DFT results

| Crystal | Space group | Theory | Result |
|---|---|---|---|
| tetragonal C2HfN2Ti3 | I4/mmm | PET-OMAD-S (machine-learned potential) | c44 150.5 GPa; polycrystalline Poisson's ratio ν (Hill average) 0.222; polycrystalline longitudinal elastic wave velocity v_l 8.002 km/s; polycrystalline transverse sound velocity 4.783 km/s; Debye temperature derived from elastic moduli 726.1 K |
| HfIrCu4 | F-43m | DFT-PBEsol | bulk resistivity at room temperature 32.5 μΩ cm |